formula, space group, system, functional, remark, surface formation energy [J/m^2]
ReNi, P4/mmm, (100) surface, DFT-r2SCAN, -, 2.8
BaMnTeO₆, P-31c, (10-12) facet, DFT-r2SCAN, -, 0.9
K₆Si₁₀O₂₃, Amm2, (011) facet, DFT-r2SCAN, may be polar, 1.5
Sc-Pd-Al compound Sc₂PdAl, P4/mmm, (110) facet, DFT-r2SCAN, -, 1.4
Mn-Pd-Cu compound Mn₂Pd₆Cu, P4₂/mnm, (301) facet, r²SCAN+rVV10, -, 1.8
Li-Hg compound LiHg₃, P6₃/mmc, (0001) facet, DFT-r2SCAN, -, 0.4
MnTiO3, R3c, (10-14) surface, r²SCAN+U, -, 1.3
ordered Mg₀.₂₅Hg₀.₇₅Se, P-43m, (100) facet, DFT-r2SCAN, -, 0.2
AgIn₂AsTe₂, I-4m2, (001) facet, DFT-r2SCAN, -, 0.2
Ti4V3Mn5, Amm2, (311) surface, DFT-r2SCAN, -, 2.3
BiIn3S6, P21/m, (201) surface, r²SCAN+rVV10, perhaps lowered by a distortion, 0.5
Sr2CuGa7, P-4m2, (100) surface, DFT-r2SCAN, -, 0.9
Pb2In3Cl7, Cmc21, (110) surface, DFT-r2SCAN, perhaps lowered by a distortion, 0.1
Fe4GaAl3, I4/mmm, (112) surface, DFT-r2SCAN, -, 1.9
Au-In-Pb compound Au₄In₃Pb₃, P3m1, (10-11) facet, DFT-r2SCAN, -, 0.6
zirconium phosphide (Zr₃P), P4₂/n, (310) facet, DFT-r2SCAN, -, 1.9
Ag₂SO₃, P2₁/c, (101) facet, DFT-r2SCAN, -, 0.4
cadmium gallium aluminum selenide (CdGaAlSe₄), I-4, (211) facet, DFT-r2SCAN, -, 0.5
Hf-V-Mo compound HfVMo, Imma, (031) facet, DFT-r2SCAN, -, 2.8
antiperovskite Mg₃SbN, -, (210) facet, DFT-r2SCAN, -, 1.1
ZrOsSi, Pnma, (101) surface, DFT-r2SCAN, -, 2.1
Pt-Au-Pb compound Pt₂AuPb₄, R-3m, (10-17) facet, DFT-r2SCAN, -, 0.6
lanthanum platinum silicide (LaPtSi₂), Cmcm, (101) facet, DFT-r2SCAN, -, 1.3
SiTe, Pnma, (100) facet, r²SCAN+D4, -, 0.2
Mg-Zr-Cu compound Mg₂ZrCu, I4/mmm, (114) facet, DFT-r2SCAN, -, 1.4
titanium vanadium carbide (Ti₅VC₃), C2/m, (001) facet, DFT-r2SCAN, -, 2.7
ordered ZnGe₀.₅Si₀.₅P₂, I-4, (101) facet, r²SCAN+rVV10, -, 1.1
half-Heusler ScPtSb, F-43m, (331) surface, DFT-r2SCAN, may be polar, 1.5
YMg4Pd, Cmcm, (011) surface, DFT-r2SCAN, -, 0.9
Cu2In2Te3S, C2, (110) surface, r²SCAN+rVV10, may be polar, 0.6
strontium iridium oxide (Sr₄IrO₆), R-3c, (11-20) facet, DFT-r2SCAN, -, 0.9
Tc-Co compound Tc₈Co, I4/mmm, (411) facet, DFT-r2SCAN, -, 2.3